Crystal & Space group & System & Functional & Remark & E$_{form}$ [eV] \\
\hline
InZr$_3$ & I4/mmm & neutral Zr monovacancy (V$_{\mathrm{Zr}}$) (site 1 of 2), in the zirconium-rich limit, using a cell of 36 atoms & r2SCAN+D3(BJ)-ATM & doubtful: it includes the strain energy of another functional's geometry & 2.48 \\
MgIn5Se8 & I-4m2 & neutral Se vacancy (next to 3 In and 1 Mg), 28-atom cell, from the pure elements & LDA & doubtful: it includes the strain energy of another functional's geometry & 2.82 \\
Ga$_3$InAsSb$_3$ & Pmm2 & neutral As-on-Sb antisite (As$_{\mathrm{Sb}}$) (site 3 of 3), 32-atom supercell, referenced to the pure elements & LDA & doubtful: it includes the strain energy of another functional's geometry & -0.16 \\
InCuPdTi & F$\bar{4}$3m & neutral Ti-on-Cu antisite (Ti$_{\mathrm{Cu}}$), 32-atom supercell, referenced to the pure elements & PBEsol & - & 0.14 \\
Al$_4$Pt$_3$IrY$_2$ & P$\bar{4}$m2 & neutral Y monovacancy (V$_{\mathrm{Y}}$), 40-atom supercell, referenced to the pure elements & PBEsol & - & 4.17 \\
Ti4GaC2 & Cmcm & neutral Ga vacancy, 42-atom cell, from the pure elements & r2SCAN & - & 2.68 \\
Mo$_2$Ag$_6$O$_7$F$_3$Cl & P3m1 & neutral F monovacancy (V$_{\mathrm{F}}$), 38-atom supercell, referenced to the pure elements & LDA & doubtful: it includes the strain energy of another functional's geometry & 4.44 \\
Ti$_2$Ge & P4/nmm & neutral H interstitial (H$_{\mathrm{i}}$), in the titanium-rich limit, using a cell of 24 atoms & HSE06 & doubtful: it includes the strain energy of another functional's geometry & -0.81 \\